First-principles data

With py-sc-fermi, we obtain for GaAlN2 (space group P3m1) (density: 18, kelvin: 300, masses: electron 0.25 hole 2.75) a log10 of the free electrons per cm³ at 300 K of 15.1.